{"formula": "monoclinic OsBiSe", "sg": "No. 14", "case": "(010) face, 12.8 Å thick", "xc": "WC", "remark": "doubtful: it includes the strain energy of another functional's geometry", "surface energy γ [J m-2]": 1.08}
{"formula": "monoclinic Tl₂PdHgCl₆", "sg": "No. 12", "case": "(100) face, 10.3 Å thick", "xc": "HLE17", "ionization potential [eV]": 7.60}
{"formula": "trigonal Ti₃WAl₂C₂", "sg": "No. 156", "xc": "DFT (r2SCAN)", "a [Å]": 3.028, "unit cell dimension c [Å]": 13.65, "crystal density [g/cm^3]": 6.210, "avg. NN distance r_NN [Å]": 2.280, "smallest interatomic separation [Å]": 2.089}
{"formula": "NP-LaPdSn", "xc": "DFT (r2SCAN)", "B_0 [GPa]": 81}
{"formula": "monoclinic Ti₃Ta₃Si₄", "sg": "No. 5", "case": "point defect Ti_Ta× (6-fold site), supercell of 30 atoms", "xc": "DFT (r2SCAN)", "electronic DOS in a window of about ±0.4 eV centered on the Fermi energy [states/eV per atom]": 0.371}
{"formula": "orthorhombic Ti₄BN₂", "sg": "No. 63", "case": "point defect As_N, 1-in-12 replacement", "xc": "DFT (PBEsol)", "electronic DOS in a window of about ±0.4 eV centered on the Fermi energy [states/eV per atom]": 0.498}
{"formula": "orthorhombic LaAuS₂", "sg": "No. 51", "case": "point defect V_Au×, 32-atom simulation cell, with respect to the elemental phases", "xc": "DFT (r2SCAN)", "defect formation enthalpy ΔH_f [eV]": 1.18}
{"formula": "HfNi4P2", "sg": "P42/mnm", "case": "(001) surface, 7.1 Å film", "xc": "DFT (PBEsol)", "calculated band gap [eV]": 0.00}